Computed values

Crystal	Case	Method	Remark	¹⁷O C_Q [MHz]
amorphous oxide of Ga and Zn in the atomic ratio 5:1	O atom (bonded to 3 Ga; to 2 Ga and 1 Zn without the defect; 3.87 Å from the defect) at an O vacancy holding one H (charge +1; as H on metal; the missing O was bonded to 2 Ga and 1 Zn; nearest metals Ga at 1.9 Å, Ga at 2.0 Å, Ga at 3.2 Å, Ga at 3.3 Å and Zn at 3.5 Å)	LAK on r2SCAN geometries	such values missed their lab check; a learned potential made the glass	5.14